VSi2 (space group P6222), F migration by the interstitial mechanism by r2SCAN+rVV10 on rescaled r2SCAN geometries (remark: not checked against measurements; reaching this path from the most stable site may cost more) → diffusion barrier along [001] without ZPE correction 0.54 eV, activation energy for migration parallel to [001] including r2SCAN zero-point energy 0.52 eV
wurtzite GaN (space group P6$_3$mc, #186), Mg$_{\mathrm{Ga}}$–Mn$_{\mathrm{Ga}}$ complex, charge -1, spin 2, about Cs symmetry, nucleus: Mg with 4 N at 2.03 to 2.09 Å, part of the defect, 3.13 Å from the atom with the most spin by r2SCAN on HSE06 geometries (remark: the sign means little, as η is near 1) → ²⁵Mg quadrupolar coupling constant C$_Q$ -3.16 MHz
YAG (Y3Al5O12) (space group Ia-3d), interstitial Li by r2SCAN (remark: this charge state isn't settled) → shortest Li–O bond length, q = 0 1.80 Å
the reaction (CH3)3CNH2* → CH3C(CH2)(CH3)NH2* + H* on Rh(111) precovered with 1.3 hfac per nm², 1.57 nm² cell, hfac: hexafluoroacetylacetonate by harmonic transition-state theory on rev-vdW-DF2 (remark: this method missed its lab check on clean surfaces' barriers; may be too fast, as any rise to the separated fragments isn't counted) → log10 of the rate constant of the forward reaction in s⁻¹ at 200 °C 7.7, log10 of the rate constant of the forward reaction in s⁻¹ at 300 °C 8.6, log10 of the rate constant of the forward reaction in s⁻¹ at 400 °C 9.3
non-crystalline Si$_3$N$_4$ with surface concentrations [NH$_2$] = 4.3 nm⁻² and [NH] = 4.3 nm⁻², etch step (*N)2(*NH)Si(NH2) + HF(g) + H2O(g) → (*N)2SiF(NH2)···*NH2 + H2O(g) (HF adding across the Si-N back bond (to *NH), with H2O as the proton's relay), at the Si initially bonded to N at 1.71, 1.71, 1.81 and 1.85 Å, 1.16 nm² cell by r2SCAN+rVV10 (remark: not checked against measurements; one patch of a glass that a learned potential made; one site of one small amorphous model; the surface is metastable, as it has a lower form) → total adsorption energy of the two co-adsorbed reactants (negative for exothermic adsorption) -1.74 eV
Cl-substituted α-Ga$_2$O$_3$ (R-3c) ([Cl] = 1.3×10²¹ cm⁻³, 2.08% of O sites), neutral dopants on a regular lattice, r2SCAN cell of the dopant-free crystal, SOC off by TASK on r2SCAN geometries (remark: not checked against measurements) → impurity potential seen by electrons 1.31 eV from E$_C$ at a crystal momentum transfer of 0.70 Å⁻¹ (rms matrix element × V$_{cell}$) 2 eV Å³
4H-SiC (P63mc) with N on 0.781% of the Si sites (3.8×10²⁰ cm⁻³), periodic array of neutral dopants, site beside 4 C (quasi-cubic), at the undoped r2SCAN lattice, site symmetry m by r2SCAN (remark: not checked against measurements; another form is close in energy, and other methods may prefer it) → ⟨d$_{NN}$⟩ around N 1.800 Å, shortest bond length around N 1.593 Å, d$_{max}$(N–NN) 2.413 Å, displacement of the N atom from its ideal lattice site 0.31 Å, magnetic moment per impurity atom 1 Bohr magnetons, mean undoped-host bond length at the substitution site 1.885 Å
amorphous-phase In$_2$O$_3$, O atom (bonded to 3 In at 2.05 to 2.10 Å), defect-free, melt-quenched sample 5 by r2SCAN (remark: such values missed their lab check; a learned potential made the glass; the sign means little, as η is near 1) → ¹⁷O quadrupole coupling constant (C_Q) 3.31 MHz, EFG asymmetry parameter η 0.93
Ti$_5$Si$_3$ (space group P6$_3$/mcm, #193), interstitial nitrogen diffusion, parallel to [001] (fastest direction), N$_2$ pressure of 1 bar, dilute-solution approximation, ignoring compound precipitation by r2SCAN+rVV10 + harmonic transition-state theory on rescaled r2SCAN geometries and vibrations (remark: not checked against measurements; beyond the dilute limit, so only a formal value) → log₁₀ of the permeability Φ (atoms m⁻¹ s⁻¹) at 100 °C 28.7, log₁₀ of the permeability Φ (atoms m⁻¹ s⁻¹) at 400 °C 23.6, log₁₀ of the permeability Φ (atoms m⁻¹ s⁻¹) at 800 °C 21.4
reaction AlH(CH3)2* → AlH(CH3)* + CH3* on Al-terminated θ-CuAl2(001) precovered with 3.8 (Cp) per nm², surface cell area 1.83 nm² by r2SCAN+rVV10//rev-vdW-DF2 (remark: the same calculation in rev-vdW-DF2 missed its lab check on clean surfaces' barriers; the surface itself rearranges; an adsorbed state may be short-lived; the barrier may be far too high, as the path may not begin at the reactant's lowest pose; the saddle has no imaginary mode on a rigid slab; the layer rearranges into a higher form than its reference, and a lower one may exist; the search may have missed a lower arrangement of the layer) → E$_a$ from the adsorbed reactant 1.30 eV, reverse activation barrier from the separately adsorbed products 0.62 eV
CuBr(110) surface, reaction Cu* + pyridine(g) → Cu(py)* (py = pyridine) at a top Cu atom (originally bonded to 3 Br), 1.78 nm² surface cell by ωB97M-V//r2SCAN+rVV10 (remark: not checked against measurements; the whole slab distorted, so it may not be the real surface) → ΔE$_{uptake}$ of the ligand -1.06 eV
zinc-blende AlSb, Pd$_{\mathrm{Al}}$ by r2SCAN+rVV10 with HSE06 band edges (remark: spin-orbit coupling matters here, and is left out; less sure for a partly filled d or f shell; a charge may not be stable) → (2−/3−) defect level above the top of the valence band 1.74 eV, (2−/3−) defect level below the bottom of the conduction band 0.02 eV